Computed values

Compound	Case	Method	Remark	Result
Langmuir–Hinshelwood step NH3* + O* → NH2* + OH* on the (111) surface of Rh precovered with 9.9 O per nm²	simulation cell of 1.01 nm² in the surface plane	harmonic transition-state theory on RPBE//rev-vdW-DF2	the layer rearranges into a higher form than its reference, and a lower one may exist; the search may have missed a lower arrangement of the layer	log10 of the forward rate constant in s⁻¹ (200 °C, per site at unit coverages) -0.5; log10 of the forward rate constant in s⁻¹ (300 °C, per site at unit coverages) 1.9; log10 of the forward rate constant in s⁻¹ (400 °C, per site at unit coverages) 3.6; log10 of the backward rate constant in s⁻¹ (300 °C, per site at unit coverages) 8.5
N on O's site in amorphous In-Ga-Zn oxide (In:Ga:Zn = 2:1:2)	Fermi level at the conduction band minimum, against ½N2 and ½O2	HSE06	a learned potential made the glass; not checked against measurements, and a related check on crystals missed; a single hole may be bound too weakly	standard deviation over sites of the formation energy (charge 0) 0.14 eV
Si(100)-(2×1), with one F on each dimer atom	etch step (*Ge)2SiF2 → the surface without it + SiF2(g) (SiF2 leaving; once the site has reacted with 1 F2; Ge in place of three of the site's Si neighbours), 1.18 nm² cell	HSE06-D3(BJ)//r2SCAN+rVV10 with a ωB97M-V cluster correction	r2SCAN+rVV10 missed its lab check on barriers; a lower path may exist; no saddle was found	activation barrier 2.84 eV; overall barrier (largest rise from any state to a later one, desorption included) 2.84 eV
EtSH adsorbed on amorphous HfO2 with 6.7 F per nm²	0.84 intact molecules per nm²	RPA@PBEsol//r2SCAN+rVV10	not checked against measurements; one small patch, and a learned potential made the glass; the surface is metastable, as it has a lower form	adsorption energy (negative if bound) -1.04 eV
complex of one oxygen vacancy and 2 hydrogen atoms near the a-Al2O3/a-InGa3Zn2O8 interface	d_int = 2.6 Å (in a-InGa3Zn2O8, from interface #1)	r2SCAN	one site in one model; includes a wider rearrangement of the stack; a lower structure may be missing; the passivant doesn't stay bonded at the defect; an unsure charge correction; its depth differs with its charge; not checked against measurements	passivation reaction energy (negative if exothermic) exchanging atoms with H2 molecules (Fermi level at mid-gap of amorphous InGa3Zn2O8) -2.55 eV
carbon-depositing step CNH2* → NH2* + C* on the (111) face of nickel	-	harmonic transition-state theory on r2SCAN+rVV10//rev-vdW-DF2	the same calculation in rev-vdW-DF2 missed its lab check on barriers	log10 of the forward rate constant in s⁻¹ (200 °C) -7.1; log10 of the forward rate constant in s⁻¹ (300 °C) -3.7; log10 of the forward rate constant in s⁻¹ (400 °C) -1.4; log10 of the backward rate constant in s⁻¹ (300 °C, per site at unit coverages) 1.6
reaction Ni(CH2CHCH2)Cp(g) + 13/5 Al(C2H5)3(g) → NiAl(s) + 8/5 Al(C2H5)2Cp(g) + 23/5 C2H4(g) + 33/10 H2(g)	-	rev-vdW-DF2	this method missed its lab check, putting depositions too far uphill	electronic reaction energy 2.06 eV; reaction free energy with each gas at 1 bar (200 °C) -2.20 eV; reaction free energy with each gas at 1 bar (300 °C) -2.93 eV; reaction free energy with each gas at 1 bar (400 °C) -3.65 eV
gas-phase dissociative electron attachment e⁻ + Sn(OtBu)4 → Sn(OtBu)3 + OtBu⁻	-	r2SCAN-D4//ωB97X-D3(BJ)	not checked against measurements	thermochemical threshold energy at 0 K 1.34 eV
Al(CH3)3* dissociation into Al(CH3)2* and CH3* on Al-precovered Ru(0001) (13.8 Al/nm²)	simulation cell of 1.02 nm² in the surface plane	harmonic transition-state theory on r2SCAN+rVV10//rev-vdW-DF2	the same calculation in rev-vdW-DF2 missed its lab check on clean surfaces' barriers; the surface itself rearranges; may be too fast, as any rise to the separated fragments isn't counted	log10 of the reaction probability per collision from the gas (300 °C) 0.0
gaseous CH2FBr	name: bromofluoromethane	r2SCAN-D4//ωB97X-D3(BJ)	not checked against measurements	adiabatic electron affinity (the anion is in loosely held pieces) 0.78 eV; anion vertical detachment energy (the anion is in loosely held pieces) 3.37 eV
Mo(NH)(PF3)4 adsorbed on the Mo/N-terminated (001) surface of β-Mo2N	-	RPBE//rev-vdW-DF2	the same calculation in rev-vdW-DF2 missed its lab check; some starts fell apart, so it may be short-lived	formation energy (against Mo(s), HF(g), PH3(g), NH3(g) and H2(g)) -5.21 eV
monoclinic gallium oxide	substitutional selenium impurity at the oxygen site (Se_O), Wyckoff 4i, first shell of 3 Ga, mean neighbour distance 1.91 Å, at the chemical-potential limit most favourable to the defect (Se: 0 eV, O: -2.31 eV, zero = pure element)	r2SCAN with HSE06 band edges	an unsure finite-size correction; not checked against measurements	formation energy with Fermi level at valence band top (charge +5) -3.72 eV; formation energy with Fermi level at valence band top (charge +4) -3.52 eV; formation energy with Fermi level at valence band top (charge +3) -2.14 eV